Simulation summary

TbRu3B2 in P6/mmm / r2SCAN / superconducting gap Δ neglecting 4f magnetic moments: 0.50 meV / pairing gap spread in the absence of 4f magnetic moments: 110 % / London penetration depth λL without 4f magnetic moments: 56 nm / coherence length in the absence of 4f local moments: 110 nm / electronic heat capacity coefficient renormalised by electron-phonon coupling: 14 mJ/(K² mol of formula units) / N_↑(EF) + N_↓(EF): 0.58 per eV per atom